| Formula | Space group | Theory | Result | experiment |
|---|---|---|---|---|
| rhombohedral GdGa3O6 | R3, #146 | DFT (LDA) | mass per unit volume 7.351 g/cm³; mean nearest-neighbor separation 1.956 Å; cell length a 5.172 Å; lattice parameter c 13.53 Å; mean interatomic distance between gallium and its 6 nearest neighbouring atoms 1.994 Å; mean interatomic distance between gadolinium and its 6 nearest neighbouring atoms 2.315 Å | - |
| tetragonal Rb2AgSbI6 | P4/mmm, #123 | DFT-PBEsol | mass per unit volume 4.627 g/cm³; mean nearest-neighbor separation 3.118 Å; cell length a 5.883 Å; lattice parameter c 12.05 Å; mean interatomic distance between rubidium and its 12 nearest neighbouring atoms 4.227 Å | - |
| triclinic Al3InGa2As6 | P1, #1 | DFT-PBEsol | mass per unit volume 4.594 g/cm³; mean nearest-neighbor separation 2.465 Å; cell length a 7.030 Å; b lattice parameter 7.030 Å; lattice parameter c 7.031 Å; mean interatomic distance between indium and its 4 nearest neighbouring atoms 2.609 Å | - |
| HfTi3Si2Ge2 | Fmmm | DFT-PBEsol | mass per unit volume 6.965 g/cm³; mean nearest-neighbor separation 2.644 Å; cell length a 7.387 Å; b lattice parameter 7.567 Å; lattice parameter c 8.932 Å; mean interatomic distance between titanium and its 12 nearest neighbouring atoms 2.823 Å | - |
| orthorhombic ordered Hf0.5Ti0.5SiO4 | Imm2, #44 | DFT-PBEsol | mass per unit volume 5.894 g/cm³; mean nearest-neighbor separation 1.800 Å; cell length a 6.199 Å; b lattice parameter 6.367 Å; lattice parameter c 5.861 Å; mean interatomic distance between silicon and its 6 nearest neighbouring atoms 1.829 Å | - |
| tetragonal ordered AgBr0.5Cl0.5 | P4/mmm, #123 | DFT-PBE | mass per unit volume 5.835 g/cm³; mean nearest-neighbor separation 2.852 Å; mean interatomic distance between chlorine and its 6 nearest neighbouring atoms 2.867 Å; mean interatomic distance between bromine and its 6 nearest neighbouring atoms 2.867 Å | - |
| rhombohedral Ga2ScAlSe6 | R3, #146 | DFT-PBE | mass per unit volume 5.030 g/cm³; mean nearest-neighbor separation 2.565 Å; cell length a 6.613 Å; lattice parameter c 17.92 Å; mean interatomic distance between aluminum and its 6 nearest neighbouring atoms 2.575 Å; mean interatomic distance between scandium and its 6 nearest neighbouring atoms 2.698 Å | - |
| monoclinic TaVZr2C2N2 | Pm, #6 | DFT-PBEsol | mass per unit volume 8.662 g/cm³; mean nearest-neighbor separation 2.194 Å; mean interatomic distance between tantalum and its 6 nearest neighbouring atoms 2.198 Å; mean interatomic distance between vanadium and its 6 nearest neighbouring atoms 2.164 Å | - |
| Ba4SnPbO8 | P2/m | DFT-PBE | mass per unit volume 6.662 g/cm³; mean nearest-neighbor separation 2.324 Å; cell length a 6.531 Å; b lattice parameter 3.573 Å; lattice parameter c 10.71 Å; β (conventional cell) 90.25 ° | - |
| triclinic ordered MgH2Mo0.5W0.5O5 | P1, #1 | DFT-PBE | mass per unit volume 3.692 g/cm³; mean nearest-neighbor separation 1.547 Å; cell length a 5.753 Å; b lattice parameter 5.885 Å; lattice parameter c 7.007 Å; mean interatomic distance between molybdenum and its 4 nearest neighbouring atoms 1.781 Å | - |
| MnNi2Pd3Ge3 | Amm2 | DFT-PBEsol | mass per unit volume 9.531 g/cm³; mean nearest-neighbor separation 2.460 Å; cell length a 3.013 Å; b lattice parameter 11.51 Å; lattice parameter c 7.128 Å; mean interatomic distance between manganese and its 13 nearest neighbouring atoms 2.759 Å | - |
| Ge4SnSiN8 | Pm | DFT-PBEsol | mass per unit volume 5.077 g/cm³; mean nearest-neighbor separation 1.829 Å; cell length a 8.154 Å; b lattice parameter 3.117 Å; lattice parameter c 8.160 Å; β (conventional cell) 120.0 ° | - |
| thiospinel FeSc2S4 | - | DFT-PBE | mass per unit volume 3.150 g/cm³; mean nearest-neighbor separation 2.410 Å; cell length a 10.49 Å; mean interatomic distance between scandium and its 6 nearest neighbouring atoms 2.585 Å | a = 10.53 Å (spinel) |
| L12 AlCu3 | - | DFT-PBEsol | mass per unit volume 7.461 g/cm³; mean nearest-neighbor separation 2.578 Å; cell length a 3.645 Å; mean interatomic distance between copper and its 12 nearest neighbouring atoms 2.578 Å; mean interatomic distance between aluminum and its 12 nearest neighbouring atoms 2.578 Å | - |
| monoclinic Sn2Pb5Si | Pm, #6 | DFT-PBE | mass per unit volume 6.958 g/cm³; mean nearest-neighbor separation 2.862 Å; cell length a 8.302 Å; b lattice parameter 4.759 Å; lattice parameter c 8.362 Å; β (conventional cell) 109.9 ° | - |
| orthorhombic ordered Hf0.25Zr0.75Al3 | Amm2, #38 | DFT-r2SCAN | mass per unit volume 4.708 g/cm³; mean nearest-neighbor separation 2.821 Å; cell length a 5.647 Å; b lattice parameter 5.647 Å; lattice parameter c 17.16 Å; mean interatomic distance between zirconium and its 12 nearest neighbouring atoms 2.899 Å | - |